We ran PBE on K2MnPI (space group Ima2) ((100) plane strained biaxially by +1%) (remark: not the ground state) and found that its net magnetic moment is 1.0 μB/atom.
When WTi2VO8 (space group Pmmm) is calculated with PBE, the net magnetic moment is 0.2 μB/atom.